Calculated properties

crystal  symmetry  functional  remark  electron band mass [mₑ]
ordered GeS0.8Te0.2  No. 12  HSE  -  0.12
Al4NP2As  No. 115  GGA-PBEsol  -  0.19
strontium lanthanum tantalum oxide Sr2LaTaO6  No. 12  r²SCAN+D3(BJ)  -  0.79
ordered Sr0.5Ca0.5Bi2O4  No. 8  rVV10  -  0.46
sodium strontium tin chloride Na2SrSnCl6  No. 146  TASK  -  2.88
Al2Ga3BAs6  No. 156  M11-L  -  0.09
PCl3  No. 173  PBEsol+D3(BJ)  doubtful  1.35
Ga2SeTe2  No. 9  DFT-LDA  -  0.14
NbInTlNaTe4  No. 23  GGA-PBEsol  doubtful  0.55
ordered Zn0.75Hg0.25S0.25Se0.5Te0.25  No. 25  r²SCAN  -  0.10
Pt2SnS4Se2  No. 156  r²SCAN+rVV10  -  0.52
ordered Si0.1Ge0.9  No. 119  r²SCAN+rVV10  doubtful  0.14
lithium vanadium sulfide LiVS3  No. 8  GGA-PBEsol  -  1.51
ordered Ba0.4Sr0.4Ca0.2O  No. 8  r²SCAN  doubtful  0.55
BiScAs2O8  No. 30  GAM  -  3.64
ScSeF  C2/m  HSE06+D3(BJ)  -  0.76